* AlGaMgO₄ (Imma, #74): r2SCAN mean atomic volume 9.9 Å^3/atom
* La2GaAlO6 (R-3): r2SCAN mean atomic volume 11.3 Å^3/atom